Within r²SCAN, Ca2MgPd3Sb4 [P-4m2] is found to have a bulk elastic modulus of 76 GPa.